crystal	space group	case	functional	remark	result
amorphous In-Ga oxide (In:Ga = 2:1)	-	H atom (neighbours In at 1.86 Å (which has 6 O), In at 2.11 Å (3 O); nearest O at 2.47 and 2.62 Å) at an O vacancy with one H 2.6 Å away (charge -1; as H on metal; the missing O was bonded to 2 In and 1 Ga; the metals nearest to the vacant site are In at 1.4 Å, In at 1.9 Å, Ga at 2.2 Å, In at 3.4 Å and In at 3.4 Å)	HSE06 on r2SCAN geometries	such values missed their lab check, which had only other elements; a learned potential made the glass; metals trap two of the electrons, and in HSE06 such forms are almost never as stable as charge +1	quadrupolar coupling C_Q(²H) 0.042 MHz; asymmetry parameter of the nuclear quadrupole interaction 0.20
amorphous In-Ga mixed oxide with a molar In-to-Ga ratio of 1:1	-	O atom (neighbours Ga at 1.97 Å (which has 6 O), In at 2.14 Å (6 O), In at 2.23 Å (6 O), In at 2.47 Å (5 O); 3.54 Å from the defect) at an O vacancy holding one H (charge -1; as H on metal; the missing O was bonded to 3 In and 1 Ga; nearest metals Ga at 1.7 Å, In at 2.0 Å, In at 2.4 Å, In at 2.7 Å and In at 2.9 Å)	HSE06 ΔSCF on r2SCAN geometries	not checked against measurements; a learned potential made the glass; the structure isn't a minimum in HSE06; it may ionize in a larger cell; metals trap two of the electrons, and in HSE06 such forms are almost never as stable as charge +1; without the cell's charged background, about 0.2 eV higher per unit of positive charge	O 1s core-level binding energy shift relative to the O average in the defect-free film -1.00 eV
bare monoclinic HfO2(-111)	-	one impact of a neutral 50 eV Ar atom, incident at 30° from the normal, on a line that passes 0.55 Å from Hf 1.2 Å below the top and 1.68 Å from O 0.6 Å below the top, slab at 0 K, depths below the host's highest atom, negative above it	r2SCAN molecular dynamics	one trajectory, not a mean	increase in potential energy at t = 102.5 fs 15.54 eV; increase in potential energy at t = 311 fs 12.18 eV
monolayer of SnS-type Pb2STe whose upper sublayer holds Pb and S and whose lower sublayer holds Pb and Te	-	polar displacement along the zigzag axis, polar-form lattice	DFT (LDA)	not checked against measurements	energy difference ΔE relative to the polar phase 17.86 meV per 4-atom cell
amorphous Ga-Zn mixed oxide with a molar Ga-to-Zn ratio of 5:1	-	Ga atom (bonded to 4 O; to 5 O without the defect; 3.24 Å from the defect) at an O vacancy (charge +2; the missing O was bonded to 3 Ga and 1 Zn; nearest metals Zn at 2.3 Å, Ga at 2.4 Å, Ga at 2.5 Å, Ga at 2.6 Å and Ga at 3.2 Å)	DFT (r2SCAN)	such values missed their lab check; a learned potential made the glass; includes a lasting rearrangement of the glass; the sign means little, as η is near 1	C_Q(⁷¹Ga) 19.6 MHz; asymmetry parameter of the nuclear quadrupole interaction 0.92
bare β-Ga2O3(010)	-	ordered monolayer of the sulfonic acid C18H38O3S (R-SO3H → RSO3* + H*, R = octadecyl, H* on a surface anion), 1.46 molecules per nm², 1 per cell	r2SCAN+rVV10 on rev-vdW-DF2 geometries	not checked against measurements; the uncoated surface has a lower, rebuilt form	average reaction energy per adsorbate (uncoated surface and gas as reference, negative = favourable) -5.09 eV
H:Si0.5Ge0.5(100)-(2×1) with both atoms of every dimer singly H-terminated	-	C atom (in C4H13N2Si; bonded to 3 H and N; one of 4 alike) of the adsorbed product of the step Si-H* + SiH(NMe2)3 → Si-SiH(NMe2)2* + HNMe2, at a coverage of 0.82/nm²	PBEsol ΔSCF on r2SCAN+rVV10 geometries	its lab check passed, but had no case like this; one random arrangement of the alloy; the product may have lower forms	C 1s core ionization energy (relative to the vacuum level of the surface with no adsorbate, calibrated using one experimental peak) 290.36 eV
clean (101) face of TiO2 in the anatase structure	-	F atom (in C4F6; bonded to C; F-C 1.30 Å) of reacted hexafluorobutadiene (rearranged), at a coverage of 0.86/nm²	PBEsol ΔSCF on r2SCAN+rVV10 geometries	not checked against measurements; other products may be lower	gas-phase-referenced F 1s CLS (C4F6, F bonded to C, F–C 1.35 Å) 0.61 eV
H2* → 2 H* on O-precovered Ir(211) (9.1 O/nm²)	-	lateral cell area: 1.09 nm²	harmonic transition-state theory on optB88-vdW//rev-vdW-DF2	the same calculation in rev-vdW-DF2 missed its lab check on clean surfaces' barriers; a pose with a barely broken bond is lower; an adsorbed state may be short-lived; the layer has a lower arrangement that the search missed; the search may have missed a lower arrangement of the layer; the saddle is mainly another motion than the bond's breaking	log10 k_fwd (s⁻¹) at 200 °C 10.0; log10 k_fwd (s⁻¹) at 300 °C 10.3; log10 k_fwd (s⁻¹) at 400 °C 10.5
amorphous Ga-Zn mixed oxide with a molar Ga-to-Zn ratio of 2:1	-	Ga atom (bonded to 5 O at 1.84 to 2.07 Å), no defects, quench #8	LAK on r2SCAN geometries	such values missed their lab check; a learned potential made the glass	C_Q(⁷¹Ga) -8.1 MHz
PH3 adsorbate on a bare m-WO3(001) slab	-	coverage 0.92 × 10¹⁴ cm⁻², molecular state	r2SCAN+rVV10	-	deformation energy of the surface 0.18 eV; adsorbate distortion energy 0.08 eV; E_int between the deformed adsorbate and surface -1.16 eV; dispersion component of the adsorption energy from the nonlocal correlation functional -0.23 eV; change in vibrational zero-point energy (ZPE) due to adsorption 0.09 eV; highest harmonic wavenumber of the adsorbate 2491 1/cm
single Au atom adsorbed on Rh(110)	-	-	RPBE	the same calculation in r2SCAN+rVV10 missed its lab check on metal adatoms	atomic adsorption energy with respect to the isolated atom (negative means binding) -2.926 eV
Re	P6_3/mmc, #194	vacancy-mediated migration of Cr, replacing rhenium, with a rhenium-site vacancy as its partner	optB86b-vdW on r2SCAN geometries	-	μ(Cr) in the lowest-energy state 0 Bohr magnetons
S on one N site 2.4 Å below the N-terminated ε-TaN(10-11) surface	-	-	RPBE on rescaled rev-vdW-DF2 geometries	the same calculation in rev-vdW-DF2 missed its lab check on pure metals	substitution energy (S taken from gaseous H2S minus H2, N returned to gaseous NH3 minus 3/2 H2) 2.58 eV; segregation energy relative to the equivalent site 4.8 Å below the surface (negative if this site is favored) -0.12 eV
GaN(10-10), with one NH2 on each top Ga and one H on each top N	-	recoil ejection of NH2 from the surface, kick along the outward normal to the group NH2 as a whole, which has 1 N-Ga bond to the surface and whose N lies 0.73 Å below the highest atom, 0.99 nm² cell at 0 K, one trajectory after a recoil of 4.192 eV	r2SCAN molecular dynamics	-	NH2 center-of-mass kinetic energy along the surface normal at 7.94 fs 3.07 eV; NH2 center-of-mass kinetic energy along the surface normal at 16.9 fs 1.78 eV; NH2 center-of-mass kinetic energy along the surface normal at 30.4 fs 0.87 eV; NH2 center-of-mass kinetic energy along the surface normal at 48.4 fs 0.51 eV; NH2 center-of-mass kinetic energy along the surface normal at 70.9 fs 0.32 eV; NH2 center-of-mass kinetic energy along the surface normal at 97.9 fs 0.24 eV
HCOOH* → CHOH* + O* on Mo(110) already carrying 1.7 × 10¹⁴ C6H6/cm²	-	lateral cell area: 1.75 nm²	r2SCAN+rVV10//rev-vdW-DF2	the same calculation in rev-vdW-DF2 missed its lab check on clean surfaces' barriers; the barrier may be too high, as the path starts above the reactants' lowest state	ETS − EIS, with the adsorbed reactant as initial state 0.47 eV; transition-state energy relative to the separately adsorbed products 1.61 eV
Ge(100)-(2×1), with one SH and one H on each dimer, and every SH on the same side of the row	-	etch step (*Ge)2(*GeH)Ge(SH) + HBr(g) → (*Ge)2(*GeH)GeBr + H2S(g) (HBr replacing SH), at the Ge that starts bonded to S at 2.27, Ge at 2.45, Ge at 2.46 and Ge at 2.51 Å, whose 2.27 Å bond breaks, 1.28 nm² cell	RPBE//r2SCAN+rVV10	not checked against measurements	reactant adsorption energy (negative if bound) -0.01 eV; E_rxn (non-interacting products minus non-interacting reactants) -0.36 eV; reaction energy from separated reactants to adsorbed products -0.28 eV; desorption energy of the gas-phase product -0.08 eV
ZrO2:Y,Cl (P21/c monoclinic) with 3.12% cation-site Y and 1.56% anion-site Cl	-	zero pressure, one Zr31YO63Cl SQS	r2SCAN+rVV10	-	effective CN of Y 6.1; average bond length lav of Y 2.258 Å; effective CN of Zr 6.7; average bond length lav of Zr 2.147 Å; effective CN of O 3.4; average bond length lav of O 2.148 Å
CH3CH2I* → CH2CH2I* + H* on Ru(0001) already carrying 4.9 × 10¹⁴ C2H5/cm²	-	lateral cell area: 1.02 nm²	harmonic transition-state theory on optB88-vdW//rev-vdW-DF2	the same calculation in rev-vdW-DF2 missed its lab check on clean surfaces' barriers; the layer has a lower arrangement that the search missed; the barrier may be too high, as the path starts above the reactants' lowest state; the search may have missed a lower arrangement of the layer	log10 k_fwd (s⁻¹) at 200 °C 1.5; log10 k_fwd (s⁻¹) at 300 °C 3.3; log10 k_fwd (s⁻¹) at 400 °C 4.6
HfF4(100) with an extra HfF4 formula unit	-	reaction HfH3* + F* + H2(g) → HfH4* + HF(g) at the added Hf atom (originally bonded to 6 F), A = 1.52 nm² per surface cell	rev-vdW-DF2//r2SCAN+rVV10	not checked against measurements	energy of reaction for ligand uptake 1.20 eV
reaction of MoO2Cl2 with CH3SH to form MoO2(CH3S)Cl and HCl in the gas phase	-	-	PBE0-D3(BJ)//ωB97X-D3(BJ)	the same calculation in ωB97M-V missed its lab check on activation energies	activation enthalpy at 298 K relative to the separated reactants on the singlet surface 39.7 kJ mol⁻¹
pristine (0001) surface of hexagonal La2O3	-	ordered monolayer of the phosphonic acid C18H39O3P (R-PO(OH)2 → RPO3H* + H*, R = octadecyl, H* on a surface anion), grafting density 2.99 molecules/nm², 2 per simulation cell	rev-vdW-DF2	this kind of calculation missed its lab check; such changes were mostly too negative; protons moved, so the layer isn't quite the equation's product; includes a rearrangement of the surface	ΔWF upon coating (vacuum-level offset, band bending not included) -0.53 eV
In-Ga-Zn oxide (amorphous, 3:1:1 metal atomic ratio)	-	O atom (bonded to 2 In and 2 Ga; 3.66 Å from the defect) at an O vacancy with one H 3.6 Å away (charge -1; as H on metal; the missing O was bonded to 3 In; the metals nearest to the vacant site are Ga at 1.7 Å, In at 1.7 Å, In at 2.3 Å, In at 3.1 Å and In at 3.1 Å)	DFT (r2SCAN)	such values missed their lab check; a learned potential made the glass; it may ionize in a larger cell; metals trap two of the electrons, and in HSE06 such forms are almost never as stable as charge +1	C_Q (e²qQ/h) of ¹⁷O -3.14 MHz; asymmetry parameter of the nuclear quadrupole interaction 0.34
amorphous Ga-Zn mixed oxide with a molar Ga-to-Zn ratio of 1:2	-	Zn atom (bonded to 3 O at 1.84 to 2.01 Å), no defects, quench #7	LAK on r2SCAN geometries	such values missed their lab check; a learned potential made the glass	QCC C_Q for Zn-67 53.8 MHz